DFT results

compound, space group, functional, MFP above which phonons contribute half of κL at 600 K from the Boltzmann transport equation with r²SCAN+U [nm], "four-phonon contribution to the total scattering rate of heat-carrying phonons at 600 K (BTE, r2SCAN+U) [%]"
orthorhombic vanadium(III) phosphate, "Cmcm, no. 63", r²SCAN+U, 18.3, 7.0
Sr3Fe2O5, Immm, r²SCAN+U, 9.3, 12.6